Simulation summary

crystal & symmetry & method & resistivity times mean free path along worst axis [×10⁻¹⁶ Ω m²] \\
\hline
orthorhombic Ni5Cu6Zn & Cmmm & DFT (r2SCAN) & 12.2 \\